- Ba3Sc2ZrS5O4 (space group P1): AM05 (remark: doubtful: it includes the strain energy of another functional's geometry) energy of mixing ΔE_mix (reference states: Ba3Sc2ZrO9 and Ba3Sc2ZrS9, both in space group P-3m1) -123.1 meV/atom
- Ba3Sc2ZrSO8 (space group C2/m, monoclinic): MACE-MPA-0 (machine-learned potential) (remark: doubtful: the cell and its end members may not have kept one structure) energy of mixing ΔE_mix (reference states: Ba3Sc2ZrO9 and Ba3Sc2ZrS9, both in space group P-3m1) -40.24 meV/atom